We ran DFT-PBEsol on Fe6AlSi (iron aluminum silicide) in #123 and found that its density of states within about 0.2 eV of the Fermi level is 0.632 states/eV per atom, its spin polarisation near the Fermi level is -40.69 %, its shear modulus (Hill average) is 74.46 GPa, its Young's modulus (Hill average) is 198.4 GPa, its elastic constant C11 is 233.8 GPa and its elastic constant C12 is 180.2 GPa.

When C22H12O2 in P1 is calculated with DFT (LDA), the mean electron mass is 1.60 m_e.

We ran DFT (r2SCAN) on V2CuGa intermetallic in #40 (remark: doubtful) and found that its density of states within about 0.2 eV of the Fermi level is 0.857 states/eV per atom.

When ordered TiSi0.5Ge0.5 in #47 is calculated with rev-vdW-DF2, the density of states within about 0.2 eV of the Fermi level is 0.594 states/eV per atom and the mean Fermi velocity is 3.561 10⁵ m/s.